Calculated properties

Formula  Symmetry  Method  Remark  Polycrystalline shear wave velocity [km s⁻¹]  Debye temperature from elastic wave velocities [K]
trigonal Al1 Ga4 In1 P6  P3m1  HSE  -  3.595  428.8
BaSr2Pb3Se6  C2/m  GGA-PBEsol  -  2.006  213.7
Ag2CuRu  P4mm  r²SCAN  -  2.007  274.3
orthorhombic Al3 Ga1 In1 N5  Imm2  r²SCAN  -  4.637  680.0
W3Ta4Mo5  Imm2  PET-OMAD-S (machine-learned potential)  -  2.310  306.2
monoclinic Ba2 H7 Tc1  Cm  r²SCAN  -  1.746  240.6
monoclinic Cu4 Ge1 Si1 Te6  Cm  SevenNet-0 (machine-learned potential)  -  1.217  137.0
ZrTi  P4/mmm  PET-OMAD-S (machine-learned potential)  -  1.772  222.7
monoclinic Cd3 Mg1 S2 Te2  Pm  GGA-PBEsol  -  1.708  187.1
rhombohedral Al3 B2 P5  R3m  GGA-PBEsol  -  4.860  627.5
orthorhombic Ge1 Ru4 Si3 Sr2  Amm2  PET-OMat-S (machine-learned potential)  -  2.994  369.2
monoclinic Cd1 S1 Se1 Te4 Zn5  Cm  Stillinger-Weber (force field)  -  2.230  248.7
monoclinic Ba2 Ca1 Se4 Sr1  P2/m  GGA-PBEsol  -  2.327  244.4
monoclinic Al3 Ca2 In1 O8  Pm  MACE-MPA-0 (machine-learned potential)  -  3.973  582.4
GaAl2N2Sb  P21  r²SCAN  -  3.666  493.5
Cs2K2Cd4As3P  Cm  GGA-PBEsol  -  1.969  206.9
monoclinic Ac1 K2 La1 S4  P2/m  GGA-PBEsol  -  2.356  253.0
Al2PAsO8  Cmmm  GGA-PBEsol  -  5.882  947.5
tetragonal Co2 La2 O3 S2  I4/mmm  GGA-PBEsol  not the ground state  2.542  343.3
Nb2Rh4ZnHg  Cmmm  PET-MAD-S 1.6 (machine-learned potential)  doubtful: it relaxed to a cell whose proportions differ from the given one's by over 8%  2.528  339.9
triclinic Ag2 In2 Se5 Te1 Zn2  P1  PET-OMAD-S (machine-learned potential)  -  1.735  194.8
LuWN3  P21/m  GGA-PBEsol  -  2.218  300.5
monoclinic Co10 Nb1 V1  C2/m  MACE-MPA-0 (machine-learned potential)  -  3.385  497.8
orthorhombic Cd1 Se3 Sr2  Immm  GGA-PBEsol  -  2.093  231.2
Y2Rh2PbSi  Imma  PET-OMat-S (machine-learned potential)  -  2.336  279.0
trigonal C1 In1 N1 Si1  P3m1  GGA-PBEsol  -  4.200  598.4
Zr4AlB7  P-6m2  GGA-PBEsol  -  5.759  847.4
orthorhombic Ca2 Mg4 Pd1 Pt3  Amm2  PET-OMat-S (machine-learned potential)  -  1.827  221.4
orthorhombic Cd2 Ga1 N4 P1  Pmn2$_{1}$  GGA-PBEsol  -  3.338  482.6
Ba2SiSe5  Cm  r²SCAN  -  1.427  151.9
2H-CuGaO2  P63/mmc  GGA-PBEsol  -  3.144  473.2
orthorhombic Au1 I2 Rb3  Immm  GGA-PBEsol  -  1.106  102.5